Simulation summary

MoPt3Ni3 in P63/m, Pd substituting for Ni, 1 in 12
functional: PBEsol
near-Fermi-level density of states (DOS, window half-width ≈ 0.4 eV): 0.985 states/eV per atom

Ti4CrGa3 in I4/mmm, #139
functional: PBEsol
near-Fermi-level density of states (DOS, window half-width ≈ 0.4 eV): 0.772 states/eV per atom

C14 Nb2Ni3Si, neutral point defect V_Si, 36-atom cell
functional: PBEsol
remark: doubtful: the average over energy may be far from the value at the Fermi level itself, and can even change the other way
near-Fermi-level density of states (DOS, window half-width ≈ 0.4 eV): 1.212 states/eV per atom

InTe in Fm-3m, #225, point defect As_In, 3.7% As
functional: v2-sregTM
remark: doubtful
near-Fermi-level density of states (DOS, window half-width ≈ 0.4 eV): 0.460 states/eV per atom

beta1-Cu3Al in Fm-3m, #225
functional: PBEsol
near-Fermi-level density of states (DOS, window half-width ≈ 0.4 eV): 0.272 states/eV per atom

Ba3Ta2O7 in I4/mmm, Nb substituting for Ta, 25% Nb
functional: r2SCAN
near-Fermi-level density of states (DOS, window half-width ≈ 0.4 eV): 0.253 states/eV per atom

Ca2IrCuN in P4/mmm, #123, point defect Ru_Ir, 1 in 6
functional: HSE06
near-Fermi-level density of states (DOS, window half-width ≈ 0.4 eV): 0.319 states/eV per atom

Sc2SnAs in R-3m, Hf substituting for Sc, 1 in 14
functional: HSE06
near-Fermi-level density of states (DOS, window half-width ≈ 0.4 eV): 0.297 states/eV per atom

Ba3ScFe2O9 in P-3m1, #164, neutral point defect V_Ba (site 1 of 2), 30-atom cell
functional: PBEsol
near-Fermi-level density of states (DOS, window half-width ≈ 0.4 eV): 0.269 states/eV per atom
spin polarization P close to the Fermi level: -51.47 %
total magnetic moment per cell: 12.01 μB
maximum local spin moment: 2.120 μB

Zr3Ti3NbN7 in Cm, #8, point defect C_N (site 1 of 7), 1 in 21
functional: r2SCAN
near-Fermi-level density of states (DOS, window half-width ≈ 0.4 eV): 0.379 states/eV per atom

Fe5Pt2Ni5 in C2/m
functional: r2SCAN
near-Fermi-level density of states (DOS, window half-width ≈ 0.4 eV): 0.655 states/eV per atom
spin polarization P close to the Fermi level: -57.41 %
maximum local spin moment: 3.077 μB

Hf2Zr2MoC5 in R3m, #160
functional: OFR2
near-Fermi-level density of states (DOS, window half-width ≈ 0.4 eV): 0.236 states/eV per atom

Y2PdCuAl4 in Amm2, #38
functional: TM
near-Fermi-level density of states (DOS, window half-width ≈ 0.4 eV): 0.345 states/eV per atom

La2Cu3MnGe4 in P-4m2, #115
functional: BEEF-vdW
near-Fermi-level density of states (DOS, window half-width ≈ 0.4 eV): 0.421 states/eV per atom
spin polarization P close to the Fermi level: -6.36 %
maximum local spin moment: 3.551 μB

Mg4GaSn in P4/mmm, #123
functional: MS-PBEl
near-Fermi-level density of states (DOS, window half-width ≈ 0.4 eV): 0.337 states/eV per atom

UMoB4 in Cmmm, #65
functional: PBEsol
near-Fermi-level density of states (DOS, window half-width ≈ 0.4 eV): 0.812 states/eV per atom